DFT results

Experiment gives ZnTiO3 (R-3) a formation enthalpy of -309.1 kcal/mol (298 K). According to MACE-MPA-0 (machine-learned potential), LiNbO3-type ZnTiO3 (R3c) has a formation energy from the elements of -2.51 eV/atom.

According to DFT (PBE), Fe3CoPt4Ni4 (Pmm2) has a formation energy from the elements of -0.15 eV/atom.

At the MACE-MPA-0 (machine-learned potential) level, BiRbSe2 (R-3m) shows a formation energy from the elements of -0.80 eV/atom.

At the DFT (r2SCAN) level, In4NPAs2 (R3m) shows a formation energy from the elements of -0.14 eV/atom.

According to PET-OMat-S (machine-learned potential), CsRbIn2Cl6 (F-43m) has a formation energy from the elements of -1.61 eV/atom.

According to DFT-LDA, GaInSe2 (R3m) has a formation energy from the elements of -0.51 eV/atom.

At the DFT (r2SCAN) level, Zn3SSe2 (P-3m1) shows a formation energy from the elements of -0.56 eV/atom.

According to DFT (PBE), K4HgP2 (R-3m) has a formation energy from the elements of -0.38 eV/atom.

According to DFT (PBEsol), HfZrC2 (Pmmn) has a formation energy from the elements of -0.97 eV/atom.

At the DFT (PBE) level, TaHfLaO6 (P312) shows a formation energy from the elements of -3.34 eV/atom.

At the MACE-MPA-0 (machine-learned potential) level, Ni2Fe (I4/mmm) shows a formation energy from the elements of -0.05 eV/atom.

According to MACE-MPA-0 (machine-learned potential), SnAl2SrO6 (R3) has a formation energy from the elements of -2.65 eV/atom.

According to vdW-DF-cx, Al2GaN2Sb (P2_1) (remark: doubtful: it includes the strain energy of another functional's geometry) has a formation energy from the elements of -0.58 eV/atom.

At the DFT (PBE) level, Ni7PtSi4 (Pmm2) (remark: doubtful: it includes the strain energy of another functional's geometry) shows a formation energy from the elements of -0.48 eV/atom.

At the BLYP level, calcium orthogermanate (Pbam) (remark: doubtful: it includes the strain energy of another functional's geometry) shows a formation energy from the elements of -2.53 eV/atom.

Experiment gives GeTe (R3m) a formation enthalpy of -33.5 kJ/mol. At the PET-OMat-S (machine-learned potential) level, germanium telluride (P6_3/mmc) (remark: doubtful: it includes the strain energy of another functional's geometry) shows a formation energy from the elements of -0.04 eV/atom.

At the PET-OMat-S (machine-learned potential) level, BiNdNa2Sb (P4/nmm) shows a formation energy from the elements of -0.34 eV/atom.

At the DFT (PBEsol) level, Al5B2P7 (R3m) shows a formation energy from the elements of -0.31 eV/atom.

According to DFT (r2SCAN), NbTaCN (R3m) (remark: doubtful: it includes the strain energy of another functional's geometry) has a formation energy from the elements of -0.96 eV/atom.

According to DFT (PBE), Ga2In2As3Sb (Cm) has a formation energy from the elements of -0.22 eV/atom.

According to r2SCAN+rVV10, NbMo3S8 (P-6m2) (remark: doubtful: it includes the strain energy of another functional's geometry) has a formation energy from the elements of -1.09 eV/atom.

At the MACE-MPA-0 (machine-learned potential) level, C1b CoMnSb shows a formation energy from the elements of 0.29 eV/atom.

According to r2SCAN+D3(BJ), SnMgSi2O7 (C2) has a formation energy from the elements of -2.75 eV/atom.

At the DFT (PBEsol) level, Fe6HfGe6 (P6/mmm) (moments aligned ferromagnetically) shows a formation energy from the elements of -0.32 eV/atom.